## La2Co3NiSi4 [C222, No. 21], Al-on-Co substitution (site 1 of 3), 1 out of 9
DFT-HSE06 results
density of electronic states g(E) within roughly 0.4 eV on either side of the Fermi level: 0.276 states/eV per atom
spin polarization near the Fermi level: 0.54 %
total spin magnetic moment of the cell: 13.69 μB
maximum atom-resolved spin moment: 1.843 μB

## Ca5Ag [C2/m, No. 12], neutral vacant Ag site, 36 atoms per supercell
MS-PBEl results
density of electronic states g(E) within roughly 0.4 eV on either side of the Fermi level: 1.031 states/eV per atom

## Si5C2Sn3 [Cm, No. 8], neutral vacant Si site (next to 3 C), 30 atoms per supercell
rev-vdW-DF2 results
density of electronic states g(E) within roughly 0.4 eV on either side of the Fermi level: 0.262 states/eV per atom

## Ti2FeIr [P4/mmm, No. 123], Ru-on-Fe substitution, 1 out of 8
DFT-r2SCAN results
density of electronic states g(E) within roughly 0.4 eV on either side of the Fermi level: 0.591 states/eV per atom
spin polarization near the Fermi level: 29.31 %
total spin magnetic moment of the cell: 5.492 μB
maximum atom-resolved spin moment: 1.891 μB

## Ge7Si2C3 [Cm, No. 8]
GAM results
density of electronic states g(E) within roughly 0.4 eV on either side of the Fermi level: 0.043 states/eV per atom

## MnRhSi [Pnma, No. 62]
DFT-r2SCAN results
density of electronic states g(E) within roughly 0.4 eV on either side of the Fermi level: 0.323 states/eV per atom
spin polarization near the Fermi level: -19.04 %
maximum atom-resolved spin moment: 3.846 μB

## Hf3AlCN [P-3m1, No. 164], neutral vacant Hf site (next to 6 N), 48 atoms per supercell
DFT-HSE06 results
density of electronic states g(E) within roughly 0.4 eV on either side of the Fermi level: 0.269 states/eV per atom

## Fe2Pd2Ni5 [C2/m, No. 12]
DFT-HSE06 results
density of electronic states g(E) within roughly 0.4 eV on either side of the Fermi level: 0.341 states/eV per atom
spin polarization near the Fermi level: -35.64 %
maximum atom-resolved spin moment: 3.535 μB

## PtCoRh3Ni3 [Pmm2, No. 25]
DFT-PBEsol results
density of electronic states g(E) within roughly 0.4 eV on either side of the Fermi level: 1.580 states/eV per atom
spin polarization near the Fermi level: -11.15 %
maximum atom-resolved spin moment: 1.722 μB
mixing enthalpy with respect to Pmm2 PtCo4Ni3 and Pmm2 PtRh4Ni3: 9.660 meV atom⁻¹

## TaW3N4 [P-6m2], S substituting for N (next to 3 Ta and 3 W), 1 in 16
r2SCAN+rVV10 results
density of electronic states g(E) within roughly 0.4 eV on either side of the Fermi level: 0.417 states/eV per atom

## TaMo3Rh2Co2 [Fmm2, No. 42]
DFT (LDA) results
density of electronic states g(E) within roughly 0.4 eV on either side of the Fermi level: 0.837 states/eV per atom

## Ta3B2As [P63/mmc, No. 194], neutral As on the B site, 36 atoms per supercell
DFT-PBEsol results
density of electronic states g(E) within roughly 0.4 eV on either side of the Fermi level: 0.243 states/eV per atom

## Ni2AgIn3 [Cmmm], Zn substituting for Ag, 1 in 6
DFT-r2SCAN results
density of electronic states g(E) within roughly 0.4 eV on either side of the Fermi level: 0.430 states/eV per atom

## LaAu2ZnGa [F222, No. 22]
DFT-PBEsol results
density of electronic states g(E) within roughly 0.4 eV on either side of the Fermi level: 0.594 states/eV per atom
Voigt–Reuss–Hill shear modulus: 13.93 GPa
modulus of elasticity (Hill average): 39.97 GPa
polycrystalline Poisson's ratio ν (Hill average): 0.434
longitudinal wave velocity of the polycrystalline aggregate: 3.331 km/s
shear sound speed (polycrystalline): 1.135 km/s

## Ag3Cu4 [I4/mmm, No. 139], Cd-on-Ag substitution (12-fold site), 1 out of 15
DFT-r2SCAN results
density of electronic states g(E) within roughly 0.4 eV on either side of the Fermi level: 0.276 states/eV per atom

## Y3Fe4Ga4 [I-42m, No. 121]
SCAN+rVV10 results
density of electronic states g(E) within roughly 0.4 eV on either side of the Fermi level: 0.715 states/eV per atom
spin polarization near the Fermi level: -8.27 %
maximum atom-resolved spin moment: 2.280 μB

## ZrTaV2Ge2 [P4mm, No. 99], neutral vacant Ge site (next to 4 Ta, 4 V and 1 Zr), 24 atoms per supercell
HSE03 results
density of electronic states g(E) within roughly 0.4 eV on either side of the Fermi level: 0.468 states/eV per atom

## La2VIr4Si3 [P-4m2], Ga substituting for Si (5-fold site), 1 in 9
OFR2 results
density of electronic states g(E) within roughly 0.4 eV on either side of the Fermi level: 0.661 states/eV per atom
spin polarization near the Fermi level: -4.86 %
total spin magnetic moment of the cell: 2.556 μB
maximum atom-resolved spin moment: 0.666 μB

## PtPdSi2 [P21/m], Al substituting for Si (site 1 of 2), under -2% of biaxial strain in the (100) plane (on the ordered crystal's own axes), 25% Al
DFT-PBEsol results
density of electronic states g(E) within roughly 0.4 eV on either side of the Fermi level: 0.218 states/eV per atom

## Mn5Si3-type Zr5Si3
DFT-r2SCAN results
density of electronic states g(E) within roughly 0.4 eV on either side of the Fermi level: 0.483 states/eV per atom

## W2Mo2NbCrC6 [Cm, No. 8]
DFT (LDA) results
density of electronic states g(E) within roughly 0.4 eV on either side of the Fermi level: 0.356 states/eV per atom

## InGa5N5As [Cm]
r2SCAN+D3(BJ)+SOC results
density of electronic states g(E) within roughly 0.4 eV on either side of the Fermi level: 0.043 states/eV per atom

## BaCa2LaAg4 [R-3m, No. 166]
r2SCAN+D3(BJ)-ATM results
density of electronic states g(E) within roughly 0.4 eV on either side of the Fermi level: 0.672 states/eV per atom

## HfSn3S4Se2Te2 [Cm, No. 8]
r2SCAN+D3(BJ) results
density of electronic states g(E) within roughly 0.4 eV on either side of the Fermi level: 0.192 states/eV per atom
mixing enthalpy with respect to Pm Hf2S2SeTe and Pm Sn2S2SeTe: 31.52 meV atom⁻¹